compound	space group	functional	calculated band gap [eV]
SrAl2C2	#164	HSE06 hybrid DFT	1.12
KNiO2	#19	r2SCAN+U	1.85